{"formula": "Be4ZnCd3Se8", "sg": "P1", "xc": "r2SCAN", "calculated band gap [eV]": 2.6}
{"formula": "Hf2C", "sg": "R-3m", "xc": "HSEsol", "calculated band gap [eV]": 0.0}
{"formula": "HfMo3N4", "sg": "I4/mmm", "xc": "HSE06", "calculated band gap [eV]": 0.0}
{"formula": "BeTe", "sg": "F-43m", "case": "+1.5% shear strain between [110] and [001]", "xc": "PBEsol", "calculated band gap [eV]": 1.8, "expt.": "unstrained BeTe (F-43m): band gap 2.8 eV (indirect)"}
{"formula": "TiRe3S6Te2", "sg": "P3m1", "xc": "HSE06+D3(BJ)", "calculated band gap [eV]": 0.0}
{"formula": "Cu2ScAlS4", "sg": "I-42m", "xc": "PBEsol", "calculated band gap [eV]": 1.4}
{"formula": "HfZrTa4", "sg": "F-43m", "xc": "r2SCAN+rVV10+SOC", "calculated band gap [eV]": 0.0}
{"formula": "InAl2NP2", "sg": "I-4m2", "case": "shear strain of +0.75% between the [100] and [001] directions", "xc": "B3LYP", "calculated band gap [eV]": 1.5}
{"formula": "ordered SnS1.5Se0.5", "sg": "C2/m", "xc": "optB86b-vdW", "calculated band gap [eV]": 0.7}
{"formula": "orthorhombic ZnSiN2", "sg": "Pna21", "xc": "MS1", "remark": "doubtful: the cell may not be fully relaxed", "calculated band gap [eV]": 3.6}
{"formula": "Au5Ge", "sg": "P-1", "xc": "HSE06", "calculated band gap [eV]": 0.0}
{"formula": "ordered Sn0.5Ge0.25Si0.25", "sg": "P-4m2", "case": "(001) biaxial strain, ε = -1.5%", "xc": "HSE06", "calculated band gap [eV]": 0.6}
{"formula": "Ba2Te2SeS", "sg": "P1", "case": "+2.4% biaxial strain in the (001) plane", "xc": "GW (G₀W₀@r2SCAN)", "calculated band gap [eV]": 2.0}
{"formula": "CsLiTeCl6", "sg": "P312", "case": "under an applied pressure of 8 GPa", "xc": "r2SCAN", "calculated band gap [eV]": 2.4}
{"formula": "Ca2MgSbBi", "sg": "Cmc21", "xc": "PBEsol+D3(BJ)", "calculated band gap [eV]": 0.3}
{"formula": "Sr2PtPd", "sg": "Fm-3m", "case": "at the lattice parameters of Ca2PtPd", "xc": "HSE06", "calculated band gap [eV]": 0.0}